Task: estimate the r2SCAN meta-GGA result for copper substituting for silicon at the (211) twin boundary in C11b WSi₂ (substituted for Si where the boundary is most open, one solute atom per 0.85 nm² of grain boundary) (remark: not checked against measurements).
Answer: segregation energy from substitutional solution in the WSi₂ bulk (negative when the solute is bound) -0.43 eV